Simulation summary

Task: estimate the HSE06 hybrid DFT result for a Si atom (bonded to 4 O at 1.59 to 1.81 Å; 2.5 Å from the defect's centre; 3.0 Å into the amorphous SiO2 from the interface) at a Si dangling bond (backed by three O) (charge +1; 3.4 Å into the amorphous SiO2 from the interface) in a stack of SiO2 on Si(001) (model 4) (remark: one small model of the interface).
Answer: IAO partial charge on Si in the ground state 1.84 e

Task: estimate the HSE06 hybrid DFT result for a Si atom (bonded to 3 Si at 2.33 to 2.37 Å; 2.3 Å from the defect's centre; 2.6 Å into the Si0.75Ge0.25 from the interface) at a Si vacancy (charge -2; 4.5 Å into the Si0.75Ge0.25 from the interface) in a stack of SiO2 on Si0.75Ge0.25(110) strained to Si (remark: one small model of the interface).
Answer: IAO partial charge on Si in the ground state -0.32 e